Simulation summary

Calculations on a bilayer of GaSe-type GaInSe2 (Se-Ga-In-Se from the bottom) in AbbA CaaC stacking (sites lettered from the bottom, anions in capitals) with DFT-LDA (remark: not checked against measurements) yield an E − E(AbbA BccB) of 5.25 meV per unit cell, a spacing of the atomic planes bounding the van der Waals gap of 2.994 Å, an electrostatic potential jump from the vacuum below to the vacuum above of -430.6 mV, a wavenumber of the rigid-layer shear mode of 13.4 cm⁻¹ and a rigid-layer breathing mode frequency of 24.5 cm⁻¹.